| Crystal | Space group | Case | Method | Result |
|---|---|---|---|---|
| RbCsS | F-43m | - | HSE06 hybrid DFT | calculated min. direct gap 3.521 eV |
| TaRh | P4/mmm | cell parameters taken from VRh | HSE12 | density of states within about 0.2 eV of the Fermi energy 0.481 states/eV per atom; average band velocity magnitude at EF 9.383 10⁵ m/s |